We ran r2SCAN+rVV10 on a free-standing (112) film of 8 cation layers cut from tetragonal (P42/nmc) ZrO2 (indexed on a 3.6 × 3.6 × 5.2 Å cell, with 3 H2O taken up on each face per 37 Å² cell) (remark: not checked against measurements; it may have no barrier to the lower form; only metastable) and found that its mean bond length of OH bound to 3 cations (at the surface) is 2.31 Å, its mean Bader charge of OH bound to 3 cations (at the surface) is -0.71 e and its mean Bader charge of H2O bound to no cations (at the surface) is 0.00 e.

When a free-standing (001) slab, 0.5 nm thick, of SiTi [Pnma, #62] (8 atomic layers, both surfaces Si/Ti-terminated and cleaved 1.13 Å above the next Si/Ti layer) is calculated with PBEsol on rescaled r2SCAN geometries (remark: this method missed its lab check on elements' work functions), the work function is 4.12 eV.

We ran r2SCAN+rVV10 on a freestanding (010)-oriented Hf$_{0.5}$Zr$_{0.5}$O$_2$ thin film 6 cation layers thick, cut from the ferroelectric orthorhombic Pca2_1 phase (polar axis c, Hf and Zr in alternate planes, with 1 × (3 O replaced by 2 N) on each face per 27 Å² cell) (remark: not checked against measurements) and found that its surface stress along the cell's 5.06 Å edge (positive if tensile) is -3.71 N/m, its surface stress perpendicular to the cell's 5.06 Å edge (positive if tensile) is -1.09 N/m and its magnitude of the shear surface stress along the cell's 5.06 Å edge is 3.97 N/m.

We ran optB88-vdW//rev-vdW-DF2 on CH₃CNC(ads) → CH₃C(ads) + CN(ads) on δ-Ni₂Si(100) with Ni termination, axes b < a < c (remark: the same calculation in rev-vdW-DF2 missed its lab check) and found that its activation barrier from the adsorbed reactant is 0.64 eV.

When the gas-phase dissociation MgMe⁺ → Mg + CH3⁺ is calculated with ωB97M-V//ωB97X-D3(BJ) (remark: not checked against measurements), the dissociation energy at 0 K is 4.13 eV.

When the Mg–Cs pair (neutral atoms, isolated) (lowest-energy state found, zero impact parameter, as a function of c.m. collision energy) is calculated with scalar-relativistic LDA (remark: not checked against measurements), the distance of closest approach (at 1 eV) is 2.753 Å, the distance of closest approach (at 3 eV) is 2.266 Å, the distance of closest approach (at 10 eV) is 1.800 Å, the distance of closest approach (at 30 eV) is 1.437 Å, the distance of closest approach (at 100 eV) is 1.057 Å and the distance of closest approach (at 300 eV) is 0.786 Å.

When the Cu–Se pair (neutral atoms, isolated) (lowest-energy state found, zero impact parameter, as a function of c.m. collision energy) is calculated with scalar-relativistic CCSD(T) (remark: not checked against measurements), the distance of closest approach (at 1 eV) is 1.669 Å, the distance of closest approach (at 3 eV) is 1.592 Å, the distance of closest approach (at 10 eV) is 1.436 Å, the distance of closest approach (at 30 eV) is 1.237 Å and the distance of closest approach (at 100 eV) is 0.996 Å.

When the dipolar dissociation (DD) channel e + TiH$_2$F$_2$ → F⁻ + [TiH$_2$F]⁺ + e (gas phase, rearranged cation) is calculated with r2SCAN-D4//ωB97X-D3(BJ) (remark: not checked against measurements), the thermochemical threshold energy at 0 K is 10.67 eV.